Computed values

1. RuCo [P3m1], +1.6% uniaxial strain along [0001], other dimensions held: GGA-PBEsol net magnetic moment 0.60 μB per atom
2. Ag2 Al1 As1 Co2 [P3m1]: optB86b-vdW (remark: doubtful) net magnetic moment 0.00 μB per atom
3. Cd1 Co1 O2 [Cmmm]: GGA-PBEsol net magnetic moment 0.00 μB per atom
4. CdMnTe2 [I-42d], at 1.5 GPa: GGA-PBE net magnetic moment 1.25 μB per atom